When Al (Fm-3m) is calculated with DFT-PBE, the B_0 is 79 GPa. In the lab, it shows a bulk modulus of 76 GPa (fcc). We ran DFT-PBEsol on hcp Mg (P63/mmc) and found that its B_0 is 38 GPa. In experiments on Mg (P63/mmc), the bulk modulus is 35.4 GPa (300 K). When ScInN2 (P-4m2) is calculated with DFT-PBE, the B_0 is 130 GPa. When NaLi2Y3S6 (C2/m) is calculated with DFT-PBEsol, the B_0 is 50 GPa. When BiScInN3 (I4mm) is calculated with PET-MAD-S 1.6 (machine-learned potential), the B_0 is 125 GPa. When InB3P4 (P-43m, no. 215) is calculated with DFT-PBEsol, the B_0 is 125 GPa. When Pb2SnS2Se (I4/mmm) is calculated with DFT-PBEsol, the B_0 is 58 GPa. When In3P2As (P3m1) is calculated with DFT-PBEsol, the B_0 is 63 GPa. We ran DFT-PBEsol on Nb3Sb (Pm-3n) and found that its B_0 is 189 GPa. When galena (PbS) is calculated with DFT-PBEsol, the B_0 is 60 GPa. Experimentally, it has a bulk modulus of 58.6 GPa (galena, single crystal, 298 K, adiabatic). We ran PET-OMAD-S (machine-learned potential) on InAl3P4 (I-42m, no. 121) and found that its B_0 is 78 GPa. We ran PET-OMat-S (machine-learned potential) on NbTaW2 (Cmm2) and found that its B_0 is 229 GPa. When AlNbRu2 (P4/mmm, no. 123) is calculated with DFT-PBEsol, the B_0 is 239 GPa. When antifluorite Na2Se is calculated with DFT (LDA), the B_0 is 29 GPa. When Sc4BiSb3 (Pm-3m) is calculated with DFT-PBEsol, the B_0 is 70 GPa. We ran DFT-PBEsol on rutile GeO2 (P42/mnm) (+1.5% biaxial strain in the (100) plane) and found that its B_0 is 215 GPa. In experiments on unstrained GeO2 (rutile type, P42/mnm), the bulk modulus is 250 GPa.